Si (space group Fd-3m), ordered alloy with C on 1 of 8 Si sites, neutral Si7C cell of symmetry P-43m, in tension along [111], other stresses relaxed by r²SCAN => deformation energy ΔE at 12.5% strain in tension 155.5 meV per atom, deformation energy ΔE at 13.1% strain in tension 167.8 meV per atom, deformation energy ΔE at 13.8% strain in tension 179.7 meV per atom, deformation energy ΔE at 15% strain in tension 202.2 meV per atom
zinc-blende indium arsenide, P atom occupying an As lattice site, with the pure elements as reservoirs by HSE06 (remark: not checked against measurements) => formation energy with the Fermi level at midgap 0.04 eV, q minimizing the formation energy E<sub>f</sub>(q) at E<sub>F</sub> = E<sub>g</sub>/2 above the VBM 0.00 e, energy of formation for net charge 0 with the electron chemical potential at the VBM 0.04 eV
gas-phase reaction Zn(C<sub>2</sub>H<sub>5</sub>)<sub>2</sub> + HCOOH → Zn(C<sub>2</sub>H<sub>5</sub>)(HCOO) + C<sub>2</sub>H<sub>6</sub> by transition-state theory with Eckart tunneling on PBE0-D3(BJ)//ωB97X-D3(BJ) (remark: the same calculation in ωB97M-V missed its lab check on rates) => log10 of the bimolecular rate constant in cm³/(molecule·s) at 100 °C (high-pressure limit) -13.7, log10 of the bimolecular rate constant in cm³/(molecule·s) at 200 °C (high-pressure limit) -13.9, log10 of the bimolecular rate constant in cm³/(molecule·s) at 300 °C (high-pressure limit) -14.1, log10 of the bimolecular rate constant in cm³/(molecule·s) at 400 °C (high-pressure limit) -14.1
monoclinic HfO2 (space group P21/c), Cu on Hf's site, net spin 2 μB at charge -1 and 1 μB at charge -2, in a metastable form at charge -2 by HSE06 (remark: the spin is unsure; such values missed their lab check) => emission FWHM at 0 K for electron capture in charge state -1 0.53 eV
gas-phase dissociative electron attachment e⁻ + SiCl(OMe) → Si(OMe)⁻ + Cl by ωB97M-V//ωB97X-D3(BJ) (remark: not checked against measurements) => thermodynamic threshold energy at 0 K 4.39 eV
gas-phase dissociative electron attachment e⁻ + 1-C4F8 → CF2CFCF2CF2 + F⁻, parent molecule: octafluoro-1-butene by r2SCAN-D4//ωB97X-D3(BJ) (remark: not checked against measurements) => thermodynamic threshold energy at 0 K 1.91 eV
a-Si<sub>3</sub>N<sub>4</sub> slab terminated by NH<sub>2</sub> (4.3 nm⁻²) and NH (4.3 nm⁻²), reaction N-H* + Mo(NMe2)4 → N-Mo(NMe2)3* + HNMe2 (Mo(NMe2)4 = tetrakis(dimethylamido)molybdenum) at a full inhibitor layer of acetic acid (bound by AcOH + NH2* → C2H3O2* + NH3; 4.3 per nm²), 1.16 nm² cell by r2SCAN+rVV10 (remark: not checked against measurements; its edge-sharing tetrahedra may be unusually reactive; one patch of a glass that a learned potential made; the slab has a lower form) => transition-state level, with the zero of energy at the separated reactants 1.17 eV, E<sub>TS</sub> − E<sub>IS</sub>, with the adsorbed state as initial state (IS) 1.86 eV, change in transition-state energy on inhibition, inhibited minus uninhibited, most favourable site on each surface 1.29 eV
bare wz-ZnO(10-10), reaction Zn* + 2 HCl(g) + DME(g) → Zn vacancy holding 2 H + ZnCl2(DME)(g) (DME = 1,2-dimethoxyethane) at a top Zn atom (originally bonded to 3 O), 1.34 nm² cell by rev-vdW-DF2//r2SCAN+rVV10 (remark: not checked against measurements) => total reaction energy per atom removed -2.17 eV